DFT results

Crystal	System	Method	Remark	Result
gas-phase ion-pair formation e⁻ + HfCpH2 → HfH2⁺ + Cp⁻ + e⁻	-	PBE0-D3(BJ)//ωB97X-D3(BJ)	not checked against measurements	thermochemical threshold energy at 0 K 10.05 eV
freestanding (-111)-oriented monoclinic ZrO2 (P21/c) thin film with a thickness of 8 cation layers	with 4 H2O taken up on each face per 44 Å² cell	r²SCAN+rVV10	not checked against measurements; some molecules are loosely bound and turn easily; sensitive to the arrangement of H	effective coordination number in cation layer 7 (counted from the face with the higher vacuum level) 6.7; effective coordination number in cation layer 8 (counted from the face with the higher vacuum level) 6.7
isolated Au⁰–Pb⁰ atom pair	lowest electronic state found, relative to the separate atoms	scalar-relativistic PBE0	not checked against measurements; lacks spin-orbit coupling, which matters here	interaction energy (2 Å apart) 2.214 eV; interaction energy (2.2 Å apart) -1.034 eV; interaction energy (2.4 Å apart) -2.213 eV
interstitial H in non-crystalline Ga2O3	180-atom sample no. 5, Fermi level at the conduction band minimum, against ½H2	HISS	a learned potential made the glass; the activation energy is too high, to judge by measurements	lowest formation energy plus long-range migration barrier (charge +1) 1.70 eV
fluorine-passivated Si(100)-2×1 surface with one fluorine atom on each dimer atom	etch step (*Si)2SnF2 + HF(g) → (*Si)SnF3 + *SiH (HF breaking the Sn-Si back bond; once the site has reacted with 1 F2; Sn in place of the reacting Si atom), 1.18 nm² cell	rev-vdW-DF2//r²SCAN+rVV10	r2SCAN+rVV10 missed its lab check on barriers	activation barrier (from the adsorbed state) 1.52 eV; transition-state energy (relative to the separated reactants) 1.15 eV; reverse barrier 1.26 eV
freestanding (010)-oriented monoclinic HfO2 (P21/c) thin film with a thickness of 7 cation layers	bare	r²SCAN+rVV10	not checked against measurements	effective coordination number in cation layer 1 (counted from the surface, mean of both faces) 5.3; effective coordination number in cation layer 2 (counted from the surface, mean of both faces) 6.5; effective coordination number in cation layer 3 (counted from the surface, mean of both faces) 6.6; effective coordination number in cation layer 4 (counted from the surface, mean of both faces) 6.8
CH3CH(CH3)NC(CH2)NCH(CH3)CH3* on Si-terminated CoSi2(111)	-	rev-vdW-DF2	-	shortest bond from adsorbate N to surface Si 1.80 Å; shortest bond from adsorbate N to surface Co 2.13 Å; longest C-C bond length within the adsorbate 1.53 Å; longest C-N bond length within the adsorbate 1.52 Å
a-InGaZnO (In:Ga:Zn = 5:1:3)	O atom (bonded to 3 In and 1 Ga at 1.86 to 2.39 Å), defect-free, quenched sample 3	DFT-r2SCAN	such values missed their lab check; a learned potential made the glass	quadrupole coupling C_Q of ¹⁷O 2.06 MHz; field-gradient asymmetry η 0.32
amorphous InGaZnO4 of low density (5.53 g/cm³)	O atom (bonded to 1 Ga and 2 Zn; 3.90 Å from the defect) at an O vacancy holding two H (charge +2; as one H on metal and a hydroxyl; the missing O was bonded to 4 In; nearest metals In at 2.3 Å, In at 2.3 Å, In at 2.3 Å, In at 2.6 Å and Ga at 3.6 Å)	DFT-r2SCAN	not checked against measurements; a learned potential made the glass; without the cell's charged background, about 0.2 eV higher per unit of positive charge; with the core hole its sign may differ	initial-state O 1s binding-energy shift (relative to its element's mean in the defect-free film) -0.09 eV; initial-state O 1s binding-energy shift (relative to the same atom without the defect) 0.07 eV
freestanding HfO2 membrane with (101) faces and 6 cation layers, derived from the tetragonal P42/nmc polymorph	indexed on a 3.6 × 3.6 × 5.2 Å cell, 1×2 cell, bare, doped with 2 Al for Hf and 1 O vacancy per 89 Å² cell, dopants in the outermost cation layer	PBEsol on r²SCAN+rVV10 geometries	the same calculation in r2SCAN+rVV10 missed its lab check; the doped film is only metastable with the dopants in the middle	segregation energy from the film's middle (negative if favorable) -0.418 eV per Al
CF3 adsorbed on the clean α-Al2O3(0001) surface	coverage 0.73 per nm², intact	r²SCAN+rVV10	-	net Bader charge on the adsorbate -0.02 e; vacuum level shift on adsorption -0.38 eV; magnitude of the adsorbate's Hirshfeld spin moment 0.99 μB
bond-switch-generated a-SiO2 of normal density	reaction Si-O + HF → Si-F + H-O of one molecule with one Si-O bond, at one 1.61 Å bond picked as typical, with the attacked Si bonded to 4 O, and the leaving O to 2 Si at an angle of 141° to the bond	r²SCAN+rVV10	this method missed its lab check on reaction energies; the glass is a bond-switching model	free energy of reaction (each gas at 1 bar, 25 °C) 0.63 eV; free energy of reaction (each gas at 1 bar, 400 °C) 1.19 eV; free energy of reaction (each gas at 1 bar, 900 °C) 1.89 eV